Formula, Space group, Case, Theory, Remark, Result
Tb2O2Te, I4/mmm, -, PBEsol+SOC, -, largest local magnetic moment (spin contribution) 5.718 μ_B; magnitude of the largest atomic orbital magnetic moment 1.830 μ_B
YZnAl, P63/mmc, -3.6% biaxial strain in the (0001) plane, r²SCAN, -, out-of-plane strain ε⊥ for the (0001) orientation 3.892 %
C12H16Cl2AuN4O2, P-1, -0.8% biaxial strain in the (001) plane, optB88-vdW, "doubtful: the average over energy may be far from the value at the Fermi level itself, and can even change the other way", density of states within about 0.4 eV of the Fermi energy 0.074 states/eV per atom
CoNiCu3, Imm2, at 10 GPa, PBEsol, -, volume 10.4 Å³ per atom
ordered Hg0.25Cd0.75Te0.25Se0.75, R3m, -, HSE06, -, effective mass of electrons 0.08 mₑ
zinc-blende CoN, -, -1% equibiaxial strain in (110), rSCAN, -, calculated electronic band gap 0.00 eV
Ca2BiPO6, Cmc21, -, HSE06, -, cell length a 8.798 Å; unit-cell parameter b 11.93 Å; lattice parameter c 5.454 Å; density ρ 4.827 g/cm3; average nearest-neighbor distance ⟨dNN⟩ 1.880 Å
MoAl2, I4/mmm, -, LDA, -, volume 14.8 Å³ per atom